Computed values

compound & space group & theory & result \\
\hline
tetragonal Ga2Rh2CaB & P4/mmm & r²SCAN & E_form -0.6 eV/atom \\
orthorhombic InZn2Sc2 & Cmmm & r²SCAN & mean Bader atomic volume of scandium 12.7 Å3; mean Bader atomic volume of zinc 20.3 Å3; mean Bader atomic volume of indium 30.2 Å3 \\
HfTiMnCo & P4mm & r²SCAN & d_NN(Ti–Mn) 2.57 angstrom; d_NN(Ti–Co) 2.64 angstrom; d_NN(Hf–Mn) 2.69 angstrom \\
orthorhombic NH4Al(CO3)(OH)2 (AACH) & Pnma & HSE & calculated smallest direct gap 7.39 eV; calculated electronic band gap E_g with SOC included 7.39 eV \\
Na3CeY3Se8 & R-3m & r2SCAN+rVV10 shifted to the HSE06 gap & real part of the refractive index at 589 nm with the electric field perpendicular to c 2.72; refractive index at 589 nm for light polarized along c 2.41 \\
Sr2Pd5Sn4 & Fmmm & r²SCAN & density of states at the Fermi level 0.57 per eV per atom \\
orthorhombic InAgBa4O & Cmcm & r²SCAN & net spin moment 0.0 μ_B/atom \\
monoclinic K3S3O11H & P21/c & r²SCAN & electron occupation of the 2p subshell per oxygen atom 4.9; DOS-weighted average of E − E_VBM over occupied O 2p states -2.81 eV \\
hexagonal In3AuAg2Ca3 & P-62m & r²SCAN & 450 nm reflectance 56 %; 550 nm reflectance 65 %; 633 nm reflectance 65 %; 650 nm reflectance 64 % \\
triclinic GaCuCOCl4 & P-1 & r2SCAN+rVV10 & E_form -1.1 eV/atom \\
tetragonal AlCu2GeS4 & I-42m & r²SCAN & width of the energy range where the principal components of Re ε differ in sign 0.47 eV; ⟨ε_2^inter⟩ (800–2500 nm) 2.1 \\
monoclinic IrMg2Si2 & C2/m & r²SCAN & unscreened plasma energy of the conduction electrons 4.11 eV; lowest bare plasma energy over all polarisations 3.23 eV; lowest plasmon energy 17.95 eV; solar absorptance at zero transmittance 48 %; VLT (10 nm film) 29 %; width of the energy range where the principal components of Re ε differ in sign 0.00 eV \\
cubic Sc4Sb3 & I-43d & r²SCAN & Sc 3d partial density of states at the Fermi level per eV per Sc atom 0.49; Sb 5s partial density of states at the Fermi level per eV per Sb atom 0.003; Sb 5p partial density of states at the Fermi level per eV per Sb atom 0.062 \\
tetragonal Au4Mn & I4/m & r²SCAN & elastic stiffness C16 -5.5 GPa \\
orthorhombic TlCaCl3 (thallium calcium chloride) & Cmcm & r2SCAN with spin–orbit coupling & spin-splitting energy ΔE (VB) 0.00 meV; coefficient α of the SOC-induced valence-band spin splitting 0.00 eV Å; conduction band spin-splitting energy 0.00 meV; CB spin-splitting coefficient α 0.00 eV Å \\
tetragonal PuCs2Cl4 & I4/mmm & r2SCAN+rVV10 & net spin moment 0.9 μ_B/atom \\
cubic Zn6CuNiBa2 & Fm-3m & r²SCAN & Ba 5d partial density of states at the Fermi level per eV per Ba atom 1.68; Ni 3d partial density of states at the Fermi level per eV per Ni atom 0.53; Cu 3d partial density of states at the Fermi level per eV per Cu atom 0.088; Zn 3d partial density of states at the Fermi level per eV per Zn atom 0.009 \\
triclinic CoI2·2H2O & P-1 & r2SCAN+U+rVV10 & electron DOS effective mass 15 mₑ; conduction band effective density of states N_c at room temperature 1.4e+21 cm^-3; CB1–CB2 separation within the CBM spin channel 0.28 eV; hole effective mass 0.89 mₑ; hole DOS effective mass 3.9 mₑ; N_v at room temperature 2e+20 cm^-3 \\
monoclinic Ga5Pd2La4 & P2/m & r²SCAN & minimum Ga–Ga interatomic distance 2.67 angstrom; d_NN(Pd–Ga) 2.73 angstrom; d_NN(La–Pd) 3.00 angstrom \\
monoclinic Ga4Ca3Ge2 & C2/m & r²SCAN & shear modulus 42.5 GPa; elastic modulus (E) 101 GPa; Poisson's ratio σ 0.19; density ρ 4.47 g/cm3; K 51.3 GPa; elastic anisotropy index Aᵁ 0.59 \\
tetragonal Ir2SmGe2 & P4/nmm & r²SCAN & E_form -0.9 eV/atom \\
PdPt4Se8 & R-3m & HSE & calculated electronic band gap E_g with SOC included 0.00 eV \\
Y3ZrO & Pm-3m & r²SCAN & volume-normalized absorption cross section of a small nanosphere in water (400–700 nm) 21 μm²/μm³; volume-normalized absorption cross section of a small nanosphere in water (700–1350 nm) 6.1 μm²/μm³ \\
orthorhombic MoPbCsF6 & Imma & HSE & magnitude of the largest Mo magnetic moment within atomic spheres 1.72 μ_B \\